First-principles data

[PBEsol with a finer k-mesh on r2SCAN+rVV10 geometries] orthorhombic (Pca2_1) Hf0.5Zr0.5O2(001) ferroelectric capacitor with Mo(110) electrodes at zero bias, 8 cation planes thick, ordered alloy, bcc Mo strained to fit the film, single domain, polarization counted from cubic fluorite, with In in place of all the outermost cations and 1/2 O removed for each outermost cation at its top interface, polarized away from the top interface (remark: the same calculation in HSE06 missed its lab check; an interface reacted): Φn (P pointing away from the interface) = 2.93 eV, electron Schottky barrier height with polarization pointing toward the interface = 1.17 eV, Schottky barrier for holes ΦBp (P away from the contact) = 0.99 eV, hole injection barrier at the electrode to which the polarization points = 2.75 eV
[PBEsol on r2SCAN+rVV10 geometries] orthorhombic (Pca2_1) HfO2(111) ferroelectric capacitor with Ru(0001) electrodes at zero bias, 6 cation planes thick, hcp Ru strained to fit the film, abrupt single-domain model, polarization counted from cubic fluorite, with 1 O added for each outermost cation at its top interface, polarized away from the top interface (remark: the same calculation in HSE06 missed its lab check): Φn (P pointing away from the interface) = 2.57 eV, electron Schottky barrier height with polarization pointing toward the interface = 2.02 eV, Schottky barrier for holes ΦBp (P away from the contact) = 1.72 eV, hole injection barrier at the electrode to which the polarization points = 2.27 eV
[PBEsol with a finer k-mesh on r2SCAN+rVV10 geometries] short-circuited TiN(111)/Pca2_1-ZrO2(001)/TiN(111) heterostructure with each electrode terminated by its Ti plane, 8 cation planes thick, rock-salt TiN strained to fit the film, abrupt single-domain model, polarization counted from cubic fluorite, with 1/2 O removed and 1/2 F added for each outermost cation at its top interface, polarized toward the top interface (remark: the same calculation in HSE06 missed its lab check): Φn (P pointing away from the interface) = 0.74 eV, electron Schottky barrier height with polarization pointing toward the interface = 0.59 eV, Schottky barrier for holes ΦBp (P away from the contact) = 3.14 eV, hole injection barrier at the electrode to which the polarization points = 3.28 eV
[LDA on r2SCAN+rVV10 geometries] short-circuited TiN(111)/Pca2_1-Hf0.5Zr0.5O2(001)/TiN(111) heterostructure with each electrode terminated by its Ti plane, 8 cation monolayers, chemically ordered, rocksalt TiN epitaxially strained to the ferroelectric, atomically sharp interfaces, monodomain, P referenced to the Fm-3m fluorite phase (remark: the same calculation in HSE06 missed its lab check; the film became distorted at an interface): Φn (P pointing away from the interface) = 0.76 eV, electron Schottky barrier height with polarization pointing toward the interface = 0.30 eV
[LDA on r2SCAN+rVV10 geometries] tetragonal P4mm BaTiO3(001) ferroelectric capacitor with Cr(001) electrodes under short-circuit boundary conditions, 17 cation planes thick, ending in BaO, bcc Cr strained to fit the film, started as one domain, polarity named as it started (remark: the same calculation in HSE06 missed its lab check; the film split into two opposed domains, so its polarization and field are only means; carriers spilled into the film in r2SCAN+rVV10, so barriers and fields reflect a pinned band edge, not the interface; rough, as the potential in the film isn't linear): Φn (P pointing away from the interface) = -0.49 eV, electron Schottky barrier height with polarization pointing toward the interface = -0.49 eV, Schottky barrier for holes ΦBp (P away from the contact) = 2.19 eV, hole injection barrier at the electrode to which the polarization points = 2.20 eV
[RPBE on r2SCAN+rVV10 geometries] short-circuited Cr(111)/HfO2(111)/Cr(111) capacitor with the film in the ferroelectric Pca2_1 phase, single-domain ferroelectric 6 cation planes thick, misfit taken up by straining bcc Cr, abrupt interfaces, taking P = 0 for cubic fluorite (remark: the same calculation in HSE06 missed its lab check; the electrode is strained by up to 5.6%; sensitive to spin): Φn (P pointing away from the interface) = 1.27 eV, electron Schottky barrier height with polarization pointing toward the interface = 1.70 eV, Schottky barrier for holes ΦBp (P away from the contact) = 3.32 eV, hole injection barrier at the electrode to which the polarization points = 2.89 eV
[HSE06 band edges on the r2SCAN+rVV10 line-up] a shorted capacitor of polar (Pca21) Hf0.5Zr0.5O2 (001) between Ta-ended TaN(111) electrodes, 8 cation planes thick, ordered alloy, rock-salt TaN strained to fit the film, abrupt single-domain model, polarization counted from cubic fluorite, with 1/2 H added for each outermost cation at its top interface, polarized away from the top interface (remark: this method missed its lab check): Φn (P pointing away from the interface) = 1.33 eV, electron Schottky barrier height with polarization pointing toward the interface = 2.26 eV, Schottky barrier for holes ΦBp (P away from the contact) = 4.46 eV, hole injection barrier at the electrode to which the polarization points = 3.53 eV
[PBEsol with a finer k-mesh on r2SCAN+rVV10 geometries] a shorted capacitor of wurtzite Al0.67Sc0.33N (0001) between Ti-ended TiN(111) electrodes, 8 cation planes thick, ordered alloy with zigzag chains of the rarer cation, rock-salt TiN strained to fit the film, abrupt single-domain model, with 1/3 H added for each outermost cation at its top interface, polarized away from the top interface (remark: the same calculation in HSE06 missed its lab check; the electrode is strained by up to 5.6%): Φn (P pointing away from the interface) = 0.57 eV, electron Schottky barrier height with polarization pointing toward the interface = 1.52 eV, Schottky barrier for holes ΦBp (P away from the contact) = 2.36 eV, hole injection barrier at the electrode to which the polarization points = 1.42 eV
[TASK on r2SCAN+rVV10 geometries] (001)-oriented ferroelectric KNbO3 film (P4mm) sandwiched between short-circuited ruthenium-terminated RuAl(001) electrodes, NbO2-terminated bottom, KO-terminated top, 16 cation monolayers, CsCl-prototype RuAl electrodes strained to match the film, abrupt single-domain supercell, polarization pointing toward the top electrode (remark: the same calculation in HSE06 missed its lab check; the electrode is strained by up to 5.8%; sensitive to the k-mesh; carriers spilled into the film in r2SCAN+rVV10, so barriers and fields reflect a pinned band edge, not the interface): Φn (P pointing away from the interface) = 0.67 eV, electron Schottky barrier height with polarization pointing toward the interface = -0.26 eV, Schottky barrier for holes ΦBp (P away from the contact) = 1.77 eV, hole injection barrier at the electrode to which the polarization points = 2.69 eV
[PBEsol on r2SCAN+rVV10 geometries] a shorted capacitor of polar (Pca21) Hf0.5Zr0.5O2 (001) between Pd(110) electrodes, 8 cation planes thick, ordered alloy, fcc Pd strained to fit the film, abrupt single-domain model, polarization counted from cubic fluorite (remark: the same calculation in HSE06 missed its lab check; an electrode reconstructed): Φn (P pointing away from the interface) = 2.22 eV, electron Schottky barrier height with polarization pointing toward the interface = 2.71 eV, Schottky barrier for holes ΦBp (P away from the contact) = 1.82 eV, hole injection barrier at the electrode to which the polarization points = 1.33 eV
[PBEsol with a finer k-mesh on r2SCAN+rVV10 geometries] wurtzite AlN(0001) thin-film capacitor with its top and bottom Pt(111) electrodes shorted together, 8 cation planes thick, fcc Pt strained to fit the film, abrupt single-domain model, with 1 N added for each outermost cation at its top interface, polarized away from the top interface (remark: the same calculation in HSE06 missed its lab check; an electrode reconstructed): Φn (P pointing away from the interface) = 3.51 eV, electron Schottky barrier height with polarization pointing toward the interface = 3.04 eV, Schottky barrier for holes ΦBp (P away from the contact) = 0.70 eV, hole injection barrier at the electrode to which the polarization points = 1.17 eV
[PBEsol with a finer k-mesh on r2SCAN+rVV10 geometries] orthorhombic (Pca2_1) HfO2(001) ferroelectric capacitor with Mo(110) electrodes at zero bias, 8 cation planes thick, bcc Mo strained to fit the film, abrupt single-domain model, polarization counted from cubic fluorite, with 1/2 H added for each outermost cation at its top interface, polarized away from the top interface (remark: the same calculation in HSE06 missed its lab check): Φn (P pointing away from the interface) = 1.55 eV, electron Schottky barrier height with polarization pointing toward the interface = 2.09 eV, Schottky barrier for holes ΦBp (P away from the contact) = 2.86 eV, hole injection barrier at the electrode to which the polarization points = 2.31 eV